At the MS0 level, Mg3SnSe4 [I-42m] shows a harmonic mean of the directional hole effective masses of 0.748 mₑ.
According to r2SCAN, CoIrMo2 [P4/mmm, no. 123] has a lattice parameter a of 2.700 Å, a length of lattice vector c of 7.550 Å, a crystal density of 13.37 g cm⁻³, an average nearest-neighbor distance of 2.638 Å and a shortest nearest-neighbor distance of 2.617 Å.
According to SevenNet-0 (machine-learned potential), a L10 RhV(110) slab (t_film = 3.8 Å) has a surface formation energy of 2.3 J/m2.
At the r2SCANh+SOC level, the Zn(Cd) defect (site 1 of 2) in Hg2CdTe3 [Pm, no. 6] (1 of 4 replaced) shows a calculated largest eigenvalue gap in the neighborhood of the Fermi level of 0.250 eV and a calculated energy gap between occupied and unoccupied states of 0.250 eV.
At the HSE12 level, the S(Se) defect (site 2 of 2) in BiSc4AsSe2 [P2/m, no. 10] (1 of 8 replaced) shows a density of electronic states g(E) within roughly 0.4 eV on either side of the Fermi level of 0.308 states/eV per atom.
According to mBEEF, ZnFrI3 [Cmc2_1, no. 36] has a harmonic mean of the directional hole effective masses of 0.907 mₑ.
At the HSE12 level, the (001) surface of VOF [P41212] (7.6 Å film) (remark: doubtful: this k-mesh is coarse for a metal) shows an electron affinity of 2.7 eV.
According to PBEsol, K substituting for Ba in BaCu2O2 [I41/amd] (1 in 6) (remark: doubtful: it relaxed to a cell whose proportions differ from the given one's by over 8%) has a substitution energy E_sub of 2.7 eV.
According to HSE06, the neutral H(i) defect in ordered Cd0.5Zn0.5In2O4 [R3m, no. 160] (calculated in a cell of 28 atoms) has a calculated largest eigenvalue gap in the neighborhood of the Fermi level of 1.712 eV and a calculated energy gap between occupied and unoccupied states of 0.000 eV.
At the HSE06+D3(BJ) level, a sheet of Pt2SSe3 [P21/m] (2 layers) shows a calculated minimum direct band gap of 1.459 eV.
According to PBEsol, the neutral V(Rh) defect (12-fold site) in Rh3Ge2 [P-3m1, no. 164] (calculated in a cell of 30 atoms) (remark: doubtful) has a density of electronic states g(E) within roughly 0.4 eV on either side of the Fermi level of 0.327 states/eV per atom.
According to PET-OMAD-S+D3(BJ) (machine-learned potential), Bi2S2Te [R3m, no. 160] has a formation enthalpy of -0.4 eV per atom.